Computed values

1. lone O adatom on the bare (001) facet of tetragonal W2N (isotypic with β-Mo2N): rev-vdW-DF2 (remark: the surface is metastable, as it has a lower form) d(ad–W), shortest, most stable site 1.72 Å, elevation above the unadsorbed surface's outermost atom at the energetically lowest site 1.77 Å, Bader charge in the most favourable adsorption site -0.87 e, size of the adatom's Hirshfeld spin moment at its lowest-energy binding site 0.00 Bohr magnetons
2. isolated Ir adatom on W(110) under 1.5% biaxial tensile strain: r²SCAN+rVV10 dTS(ad–W), shortest, lowest-barrier hop 2.38 Å, vertical distance above the clean surface's outermost atom at the saddle of the minimum-barrier hop 1.86 Å, q_Bader(TS), lowest-barrier hop -0.85 e, adatom spin moment magnitude (Hirshfeld) at the lowest-barrier hopping saddle point 0.00 Bohr magnetons
3. single Ru adatom on W-substituted Ta(110) (W in 1/4 of the top layer): r²SCAN+rVV10 (remark: the added element's arrangement is assumed) d(ad–W), shortest, most stable site 2.39 Å, elevation above the unadsorbed surface's outermost atom at the energetically lowest site 1.67 Å, Bader charge in the most favourable adsorption site -0.91 e, size of the adatom's Hirshfeld spin moment at its lowest-energy binding site 0.00 Bohr magnetons
4. single Co adatom on Mo(110) covered by one pseudomorphic W layer: r²SCAN+rVV10 (remark: functionals disagree on its spin; the added element's arrangement is assumed) dTS(ad–W), shortest, lowest-barrier hop 2.40 Å, vertical distance above the clean surface's outermost atom at the saddle of the minimum-barrier hop 1.93 Å, q_Bader(TS), lowest-barrier hop -0.11 e, adatom spin moment magnitude (Hirshfeld) at the lowest-barrier hopping saddle point 1.98 Bohr magnetons